Simulation summary

We ran HSE06 on BaAg2SnS4 (space group I222) and found that its valence band complexity factor N_v*K* from HSE06 is 1.0, its minimum effective mass of holes over all directions at the HSE06 level is 0.37 mₑ, its HSE06-calculated hole mass m_h along the highest-mass direction is 0.82 mₑ, its minimum vertical separation between the two highest valence bands near the VBM (HSE06) is 1.63 eV, its assured hole complexity factor calculated with the HSE06 hybrid functional is 1.0 and its assured DOS mass m_d* for holes from HSE06 is 0.50 mₑ. We ran r2SCAN on the (51-1) face of Ni8ZnSi2 (space group C2/m, monoclinic) (spin-paired calculation) and found that its WF is 5.0 eV. When Sc5Cu2 (space group C2/c) is calculated with r2SCAN, the shear modulus of elasticity is 28 GPa and the Young modulus is 74 GPa. We ran r2SCAN+rVV10 on Li2Cu3Ge (space group R-3m, rhombohedral) and found that its elongation ratio of the Wulff shape is 1, its equilibrium crystal shape (ECS) flatness is 1.03, its Wulff-shape surface energy Σγ_hkl A_hkl/ΣA_hkl is 1.239 J m⁻², its formation energy E_f of 5 nm NPs is -0.022 eV/atom and its sphericity of the Wulff shape is 0.97.